B6 F2 O11 Sr3 [P2<sub>1</sub>, no. 4], holes in the valence band by r2SCAN + spin-orbit coupling (remark: The holes are so heavy that they may hop rather than move in bands, which the calculation assumes) → Seebeck coefficient at 300 K (doping 1e+18 per cm³) 753 μV/K, Seebeck coefficient at 300 K (doping 1e+19 per cm³) 555 μV/K, Seebeck coefficient at 300 K (doping 1e+20 per cm³) 356 μV/K, Seebeck coefficient at 300 K (doping 1e+21 per cm³) 152 μV/K
CrZr3S8 [R-3m] by r2SCAN+rVV10 (remark: without LO-TO splitting) → highest zone-center phonon frequency 331 cm-1
Br1 N1 Sr2 [R-3m, no. 166], at a temperature of 600 K by r2SCAN → lattice thermal conductivity 1.7 W/(m K), isotopically pure lattice thermal conductivity 1.7 W/(m K), lattice thermal conductivity in 100 nm grains 1.5 W/(m K), lattice thermal diffusivity 1.0 mm²/s, isochoric heat capacity 1.66 MJ/(m³ K), heat capacity weighted anharmonic linewidth percent of frequency 7.4
Li2 Mo2 O10 U1 [P-1, no. 2], mobile electrons by HSE06 + spin-orbit coupling (remark: The electrons are so heavy that they may hop rather than move in bands, which the calculation assumes) → Seebeck coefficient at 300 K (doping 1e+18 per cm³) -748 μV/K, Seebeck coefficient at 300 K (doping 1e+19 per cm³) -549 μV/K, Seebeck coefficient at 300 K (doping 1e+20 per cm³) -350 μV/K, Seebeck coefficient at 300 K (doping 1e+21 per cm³) -142 μV/K